Calculated properties

ordered BaHf0.5Ti0.5O3 (Fm-3m), (100) surface
functional: DFT (r2SCAN)
surface energy σ: 1.20 J m-2

Mg2MnO4 (P4_122), (001) surface, on: anion
functional: DFT (r2SCAN)
anion-site hydrogen adsorption energy ΔE_ads: -1.57 eV

ordered Mg0.5Zn4.5InTe6 (R3m), interstitial hydrogen atom
functional: DFT (r2SCAN)
remark: may include the filling of a band
H binding energy (one added atom): -0.28 eV

VCoGa2 (Fm-3m)
functional: r²SCAN+rVV10
cell volume per atom: 12.9 Å^3/atom

TlHf2S4 (Pnma)
functional: DFT (r2SCAN)
magnetic moment per atom: 0.00 Bohr magnetons per atom

KNi2O4 (P21/m)
functional: r²SCAN+U
volumetric mass density: 4.19 g cm⁻³

NaLi15O8 (F-43m), (110) surface
functional: DFT (r2SCAN)
surface energy σ: 0.69 J m-2

TiO2 (Cm), (20-1) surface
functional: DFT (r2SCAN)
surface energy σ: 0.42 J m-2
experimental value: TiO2 (rutile, P42/mnm): mean surface energy 2.2 J/m² (surface enthalpy)

In3TeSe2 (P6_3cm)
functional: the study of doping limits (r²SCAN+rVV10, against HSE06's band edges)
VBM-referenced Fermi energy at the hole-doping limit: -0.50 eV

LiPtSb2 (P-3m1)
functional: DFT (r2SCAN)
modulus of elasticity in shear: 24 GPa
tensile modulus: 63 GPa

C40 TiSi2 (P6_222), (21-31) surface
functional: DFT (r2SCAN)
surface energy σ: 1.86 J m-2

HoIr (Pm-3m)
functional: DFT (r2SCAN)
remark: 4f moments left out; the magnetic order is undecided
magnetic moment per atom: 0.00 Bohr magnetons per atom

Ca2MgSe2F2 (R-3m)
functional: DFT (r2SCAN)
enthalpy of formation: -2.86 eV atom⁻¹

Mn2GaCr3S8 (R-3m)
functional: DFT (r2SCAN)
volumetric mass density: 3.77 g cm⁻³
energy relative to competing phases: 22 meV per atom
atomisation energy per atom: 4.14 eV atom⁻¹

LiBiTeI2 (P3m1)
functional: r²SCAN+rVV10
volumetric mass density: 5.45 g cm⁻³
energy relative to competing phases: 47 meV per atom
atomisation energy per atom: 2.66 eV atom⁻¹

Ti3Tc2Cd (P4/mmm)
functional: DFT (r2SCAN)
magnetic moment per atom: 0.00 Bohr magnetons per atom

K4Bi3SbO12 (P-1)
functional: DFT (r2SCAN)
cell volume per atom: 16.7 Å^3/atom

Sc3As (Pnma)
functional: DFT (r2SCAN)
magnetic moment per atom: 0.00 Bohr magnetons per atom

KGaTe2 (C2/c)
functional: r²SCAN+rVV10
modulus of elasticity in shear: 6 GPa
tensile modulus: 15 GPa

NaBa2PI2 (P-3m1)
functional: r²SCAN+rVV10
modulus of elasticity in shear: 14 GPa
tensile modulus: 36 GPa

NiRuP6 (C2/m), (001) surface, nonmagnetic calculation
functional: DFT (r2SCAN)
surface energy σ: 1.17 J m-2

Sc2OsSi (F-43m)
functional: hybrid DFT (HSE06)
theoretical Eg^dir: 1.55 eV
theoretical SOC-corrected band gap: 0.36 eV

NaLi2Co4Ga5 (P4/nmm)
functional: r²SCAN+rVV10
enthalpy of formation: -0.17 eV atom⁻¹

Zr8AuAl2Pb4N4 (Pm)
functional: DFT (PBEsol)
incompressibility: 101 GPa

TaPt2 (Pnma)
functional: DFT (r2SCAN)
magnetic moment per atom: 0.00 Bohr magnetons per atom

Ac3Se4 (I-43d)
functional: DFT (r2SCAN)
theoretical bandgap: 0.00 eV

Mg7MoSn8Sb16 (P-4), (120) surface
functional: r²SCAN+rVV10
surface energy σ: 0.68 J m-2

CaGe(BO3)2 (R-3)
functional: hybrid DFT (HSE06)
enthalpy of formation: -2.48 eV atom⁻¹

Zr8C7 (Fm-3m)
functional: DFT (r2SCAN)
volumetric mass density: 6.47 g cm⁻³
energy relative to competing phases: 26 meV per atom
atomisation energy per atom: 7.54 eV atom⁻¹
total DOS at the Fermi energy: 0.10 per eV per atom

Al3O4F (Cmcm), silicon dopant on an aluminum site
functional: the study of a defect in HSE06 (with r²SCAN's lattice and size correction)
donor level below the CBM (HSE06): 1.90 eV
EA − E_VBM of the defect (HSE06): 4.94 eV
distance of the deepest charge transition level from the closer band edge, calculated with HSE06: 1.90 eV

Th2Co2In (P4/mbm)
functional: DFT (PBEsol)
volumetric mass density: 11.52 g cm⁻³
energy relative to competing phases: 22 meV per atom
total DOS at the Fermi energy: 0.75 per eV per atom

ThTaN3 (Pnma)
functional: DFT (PBEsol)
cell volume per atom: 15.9 Å^3/atom